Computed values

amorphous In-Ga-Zn oxide (In:Ga:Zn = 1:1:4), Zn atom (bonded to 4 O; 3.29 Å from the defect) at an O vacancy with one H 3.8 Å away (charge -1; as H on metal; the missing O was bonded to 1 In, 1 Ga and 2 Zn; the metals nearest to the vacant site are Zn at 1.6 Å, In at 1.6 Å, Zn at 2.1 Å, Zn at 2.4 Å and Ga at 2.9 Å) / r²SCAN (remark: such values missed their lab check; a learned potential made the glass; it may ionize in a larger cell; metals trap two of the electrons, and in HSE06 such forms are almost never as stable as charge +1) / ⁶⁷Zn NQCC (C_Q) 13.2 MHz / quadrupolar asymmetry parameter η_Q 0.43